DFT results

compound	case	method	remark	core-level Mo 3d5/2 binding energy (from the Fermi level, calibrated to one measured line) [eV]	core-level Mo 3d5/2 binding-energy shift (relative to the substrate's own line) [eV]
clean Mo(110) surface	surface Mo atom (bonded to 10 Mo, and to 2 C and Mo of the adsorbate; 0.1 Å above the adsorbate-free surface's top heavy atom) beside intact adsorbed Mo(CO)6, areal coverage of 0.89 per square nanometer	RPBE ΔSCF on r²SCAN+rVV10 geometries	its lab check passed, but had no case like this; partly dissociated, with a bond stretched by over 18%	227.91	0.02